Simulation summary

| formula | case | theory | remark | work function change upon coating [eV] |
|---|---|---|---|---|
| unmodified silver (111) | ordered monolayer of the sulfonic acid C6H6O3S (R-SO3H → RSO3* + ½ H2, R = phenyl), 3.97 molecules per nm², 2 per cell | r²SCAN+rVV10 on rev-vdW-DF2 geometries | this kind of calculation missed its lab check; such changes were mostly too negative | -1.08 |